According to GW (G₀W₀@r2SCAN), Pb₆Te₃SeBr₄ (P1) has a calculated band gap of 1.70 eV.

According to HSE06+D3, a sheet of MgPSe3 (R-3) (3 layers) has a calculated band gap of 3.06 eV.